Simulation summary

crystal, symmetry, functional, incompressibility [GPa]
trirutile CoSb₂O₆, -, r²SCAN+U, 199
triclinic C₁₆H₁₀CdCl₂N₁₀S₂, P-1, r²SCAN+rVV10, 13
monoclinic NaBaSbS₃, P2₁/c, r²SCAN+rVV10, 34
trigonal Ag₂Au₇, P-31m, r2SCAN meta-GGA, 143
tetragonal NbGa, I4₁/amd, r2SCAN meta-GGA, 168
La2AgGa7, P4mm, r2SCAN meta-GGA, 76
tetragonal Zr₅Mn₄Au, P4/mmm, r2SCAN meta-GGA, 91
hexagonal SrAg₆Al₄, P-6m2, r2SCAN meta-GGA, 80